KMnF4·H2O (C2/c), (10-1) surface, ending in H over HO | r2SCAN+U | moment within spheres of topmost atoms (Mn) 3.24 μB
Pd$_2$CoSe$_2$ (No. 72), (101) surface, Pd-terminated, with Se beneath | r²SCAN | moment within spheres of topmost atoms (Co) 1.78 μB
ZnCrF6 (R-3), (01-12) surface, ending in F over 2 F | r2SCAN+U | moment within spheres of topmost atoms (Cr) 1.57 μB
(01-1) CoSeO4·5H2O surface (P-1, no. 2), H (out of OH3) termination above H (out of OH), O, half a plane of O, H, H, half a plane of O, O (out of OH), SeH, OH2 (out of OH3) and H | r2SCAN+U+rVV10 | moment within spheres of topmost atoms (Co) 2.61 μB
Al$_5$ZnV$_6$ (No. 71), (001) surface, V$_2$Al-terminated, with Al beneath | r²SCAN | moment within spheres of topmost atoms (V) 2.33 μB
V$_3$AsTe$_3$ (No. 176), (11$\bar{2}$0) surface, Te-terminated, with Te, VTe and V beneath | r²SCAN | moment within spheres of topmost atoms (V) 1.80 μB
EuSi$_6$ (No. 63), (001) surface, terminated by half a plane of Eu, with Si beneath | r²SCAN | moment within spheres of topmost atoms (Eu) 6.84 μB
CePd2As2 (I4/mmm), (101) surface, ending in As over Pd | r²SCAN | moment within spheres of topmost atoms (Ce) 1.00 μB